{"formula": "CsKTeF6", "sg": "P312", "case": "+1.2% shear strain between [0001] and [11-20]", "xc": "HSE06+BSE", "binding energy of the lowest zero-momentum exciton [eV]": 2.191, "energy of the lowest optically active exciton [eV]": 3.227, "onset energy of strong light absorption (abs. coeff. 10/μm) [eV]": 3.163, "power reflection coefficient at 589 nm [%]": 5.436, "refractive index n (λ = 589 nm)": 1.608}
{"formula": "Ag2NiAl4", "sg": "#166", "xc": "r²SCAN", "B0 [GPa]": 115}
{"formula": "IrCoCu2Al6", "sg": "#156", "case": "shear strain of +2.25% between the [0001] and [1-100] directions", "xc": "r²SCAN", "density of states within about 0.2 eV of the Fermi energy [states/eV per atom]": 0.232, "ΔE vs. the undeformed cell [meV/atom]": 2.055, "shear stress component [GPa]": 1.986}
{"formula": "Li5AgCu", "sg": "#44", "xc": "MACE-MPA-0 (machine-learned potential)", "ΔEf [eV per atom]": -0.07}
{"formula": "In4AlPAs4", "sg": "#44", "xc": "r²SCAN", "density [g/cm^3]": 5.088, "average distance from each atom to its closest neighbor [Å]": 2.545, "a-axis lattice constant [Å]": 4.216, "cell length b [Å]": 21.20, "cell length c [Å]": 5.968, "⟨dNN⟩ (As site, 4-fold coordination) [Å]": 2.609}
{"formula": "TiNb11", "sg": "#65", "case": "[100] axis strained uniaxially by -2%", "xc": "r²SCAN", "a-axis lattice constant [Å]": 4.574, "cell length b [Å]": 14.19, "cell length c [Å]": 6.621, "density [g/cm^3]": 8.268, "average distance from each atom to its closest neighbor [Å]": 2.821, "distance from Nb to its farthest first-shell neighbor [Å]": 2.920}
{"formula": "Sr3V2O8", "sg": "C2", "xc": "r²SCAN", "remark": "doubtful: it includes the strain energy of another functional's geometry", "ΔEf [eV per atom]": -3.15}
{"formula": "LaInGeN2O2", "sg": "#156", "xc": "MS-PBEl", "direction-averaged hole mass mh (harmonic mean) [m₀]": 1.533}
{"formula": "SrNbS3", "sg": "Pm-3m", "xc": "HISS", "theoretical band gap Eg [eV]": 0.00}
{"formula": "Sc3SbSTe5", "sg": "R3m", "xc": "HSE06+D3(BJ)", "theoretical smallest valence-to-conduction band gap at the same k-point [eV]": 1.200}
{"formula": "Ba4Ti3O10", "sg": "#139", "case": "constrained to the Ba4Ge3O10 lattice", "xc": "PBEsol", "remark": "doubtful", "direction-averaged hole mass mh (harmonic mean) [m₀]": 1.613}
{"formula": "Ir3NiSi2", "sg": "#69", "xc": "r2SCAN-L", "remark": "doubtful: it includes the strain energy of another functional's geometry", "total-energy difference E − E(ordered P-4m2) [meV/atom]": 11.12}
{"formula": "Sn3Pb5O8", "sg": "#107", "xc": "SevenNet-l3i5 (machine-learned potential)", "ΔEf [eV per atom]": -1.20}
{"formula": "InAl2AsSb2", "sg": "#8", "xc": "PET-OMat-S (machine-learned potential)", "lowest ω_opt(Γ) (< 0 if imaginary) [cm-1]": 51.17}
{"formula": "SiHBr3", "sg": "P63", "case": "at 4 GPa", "xc": "r2SCAN+D3(BJ)", "lowest ω_opt(Γ) (< 0 if imaginary) [cm-1]": 59.69}
{"formula": "IrCo4", "sg": "#12", "case": "[100] axis strained uniaxially by -0.8%", "xc": "PBEsol+DMFT", "highest long-lived on-site d-electron moment in the paramagnetic (PM) phase [μB]": 0.618, "largest instantaneous d-shell magnetic moment [μB]": 1.584, "mass enhancement factor": 1.875}
{"formula": "Na2CdZnF6", "sg": "#225", "xc": "optB88-vdW", "volume [Å^3/atom]": 15.0}
{"formula": "Ta2Ir2Al", "sg": "P4/mbm", "case": "on the lattice of Ta2Co2Al", "xc": "TASK", "density of states within about 0.2 eV of the Fermi energy [states/eV per atom]": 0.428}
{"formula": "Pb2SnHg2S5", "sg": "#160", "xc": "r²SCAN", "ΔEf [eV per atom]": -0.37}
{"formula": "Cd2PtSSe2", "sg": "P-3m1", "xc": "HSE06", "remark": "doubtful: it includes the strain energy of another functional's geometry", "ΔEf [eV per atom]": -0.38}
{"formula": "C8H8OS2", "sg": "#2", "case": "+0.5% biaxial strain parallel to (001)", "xc": "MACE-MPA-0+D3(BJ) (machine-learned potential)", "remark": "doubtful: it relaxed to a cell whose proportions differ from the given one's by over 8%", "ΔE vs. the undeformed cell [meV/atom]": 0.035, "mean in-plane normal stress in the tension-positive convention [GPa]": 0.115}
{"formula": "Y3CuSe6", "sg": "P-1", "xc": "optB88-vdW", "density of states within about 0.2 eV of the Fermi energy [states/eV per atom]": 0.238}
{"formula": "CoPt12Li3", "sg": "#123", "xc": "r²SCAN", "remark": "doubtful: it includes the strain energy of another functional's geometry", "ΔEf [eV per atom]": -0.38}
{"formula": "SrCd2InGe", "sg": "I4mm", "xc": "HSE06", "theoretical band gap Eg [eV]": 0.00}
{"formula": "CV2", "sg": "#164", "case": "[0001] axis strained uniaxially by -2.4%", "xc": "r²SCAN", "mean strain normal to the load axis [%]": 0.446}
{"formula": "CdMg2ZnTe4", "sg": "#25", "xc": "HSE06", "volume [Å^3/atom]": 32.8}
{"formula": "W2ZrS5Te", "sg": "P3m1", "xc": "HSE06+D3(BJ)", "density of states within about 0.2 eV of the Fermi energy [states/eV per atom]": 0.168}
{"formula": "Mo3CoPt2Ni2", "sg": "#47", "xc": "PBEsol", "density [g/cm^3]": 13.37, "average distance from each atom to its closest neighbor [Å]": 2.596, "a-axis lattice constant [Å]": 3.748, "cell length b [Å]": 3.885, "cell length c [Å]": 7.284, "⟨dNN⟩ (Mo site, 12-fold coordination) [Å]": 2.666}
{"formula": "MgZn4Se2Te3", "sg": "#160", "case": "[11-20] axis strained uniaxially by +1%", "xc": "PBEsol", "average electron effective mass [m₀]": 0.10}
{"formula": "alpha-CF4", "sg": "C2/c", "case": "at 2 GPa", "xc": "HSE06+D3", "remark": "doubtful: the pseudopotential, basis or grid may have caused an error", "theoretical band gap Eg [eV]": 12.30}
{"formula": "La2NiAlO6", "sg": "#148", "case": "(10-10)-layered antiferromagnetic order", "xc": "r²SCAN", "net magnetization [Bohr magnetons per atom]": 0.00}
{"formula": "Li2SrGeS3Se", "sg": "#8", "xc": "r²SCAN", "ΔEf [eV per atom]": -1.42}